First-principles data

gaseous Mo(vinyl)F5, name: pentafluoro(vinyl)molybdenum | ωB97M-V//ωB97X-D3(BJ) | contribution of molybdenum 4d atomic orbitals to the molecular orbital holding the excess electron in the relaxed anion 64 % | contribution of fluorine 2p atomic orbitals to the molecular orbital holding the excess electron in the relaxed anion 22 % | contribution of carbon 2p atomic orbitals to the molecular orbital holding the excess electron in the relaxed anion 10 % | excess-electron MO fraction outside the free atoms' occupied AO shells (optimized anion) 5 % | rms radius of the added electron's orbital at the anion equilibrium geometry 1.5 Å
gaseous MoMeF3, name: trifluoro(methyl)molybdenum | ωB97M-V//ωB97X-D3(BJ) | contribution of molybdenum 4d atomic orbitals to the molecular orbital holding the excess electron in the relaxed anion 73 % | contribution of fluorine 2p atomic orbitals to the molecular orbital holding the excess electron in the relaxed anion 16 % | contribution of carbon 2p atomic orbitals to the molecular orbital holding the excess electron in the relaxed anion 5 % | excess-electron MO fraction outside the free atoms' occupied AO shells (optimized anion) 5 % | rms radius of the added electron's orbital at the anion equilibrium geometry 1.4 Å
gaseous Mo(iPr)Cl5, name: pentachloro(isopropyl)molybdenum | ωB97M-V//ωB97X-D3(BJ) | contribution of molybdenum 4d atomic orbitals to the molecular orbital holding the excess electron in the relaxed anion 64 % | contribution of chlorine 3p atomic orbitals to the molecular orbital holding the excess electron in the relaxed anion 33 % | rms radius of the added electron's orbital at the anion equilibrium geometry 1.7 Å
gaseous MoCl(CO)5, name: pentacarbonylchloromolybdenum | ωB97M-V//ωB97X-D3(BJ) | contribution of molybdenum 4d atomic orbitals to the molecular orbital holding the excess electron in the relaxed anion 56 % | contribution of oxygen 2p atomic orbitals to the molecular orbital holding the excess electron in the relaxed anion 17 % | contribution of carbon 2p atomic orbitals to the molecular orbital holding the excess electron in the relaxed anion 13 % | contribution of chlorine 3p atomic orbitals to the molecular orbital holding the excess electron in the relaxed anion 12 % | rms radius of the added electron's orbital at the anion equilibrium geometry 2.0 Å
gaseous MoMe3, name: trimethylmolybdenum | ωB97M-V//ωB97X-D3(BJ) (remark: a ground state's spin is unsure) | contribution of molybdenum 4d atomic orbitals to the molecular orbital holding the excess electron in the relaxed anion 59 % | contribution of carbon 2p atomic orbitals to the molecular orbital holding the excess electron in the relaxed anion 21 % | contribution of molybdenum 5s atomic orbitals to the molecular orbital holding the excess electron in the relaxed anion 10 % | contribution of hydrogen 1s atomic orbitals to the molecular orbital holding the excess electron in the relaxed anion 5 % | rms radius of the added electron's orbital at the anion equilibrium geometry 1.8 Å
gaseous Mo(OH)3, name: trihydroxomolybdenum | ωB97M-V//ωB97X-D3(BJ) | contribution of molybdenum 4d atomic orbitals to the molecular orbital holding the excess electron in the relaxed anion 45 % | contribution of molybdenum 5s atomic orbitals to the molecular orbital holding the excess electron in the relaxed anion 44 % | excess-electron MO fraction outside the free atoms' occupied AO shells (optimized anion) 6 % | rms radius of the added electron's orbital at the anion equilibrium geometry 2.3 Å
gaseous MoH2Cl2, name: dichlorodihydridomolybdenum | ωB97M-V//ωB97X-D3(BJ) | contribution of molybdenum 4d atomic orbitals to the molecular orbital holding the excess electron in the relaxed anion 75 % | contribution of chlorine 3p atomic orbitals to the molecular orbital holding the excess electron in the relaxed anion 21 % | rms radius of the added electron's orbital at the anion equilibrium geometry 1.6 Å
gaseous MoO2(Me-amd), name: (N,N'-dimethylacetamidinato)dioxomolybdenum | ωB97M-V//ωB97X-D3(BJ) | contribution of molybdenum 4d atomic orbitals to the molecular orbital holding the excess electron in the relaxed anion 70 % | contribution of molybdenum 5s atomic orbitals to the molecular orbital holding the excess electron in the relaxed anion 10 % | contribution of oxygen 2p atomic orbitals to the molecular orbital holding the excess electron in the relaxed anion 10 % | rms radius of the added electron's orbital at the anion equilibrium geometry 1.6 Å
gaseous Mo(NtBu)2H, name: bis(tert-butylimido)hydridomolybdenum | ωB97M-V//ωB97X-D3(BJ) (remark: a ground state's spin is unsure) | contribution of molybdenum 4d atomic orbitals to the molecular orbital holding the excess electron in the relaxed anion 60 % | contribution of nitrogen 2p atomic orbitals to the molecular orbital holding the excess electron in the relaxed anion 31 % | excess-electron MO fraction outside the free atoms' occupied AO shells (optimized anion) 6 % | rms radius of the added electron's orbital at the anion equilibrium geometry 1.7 Å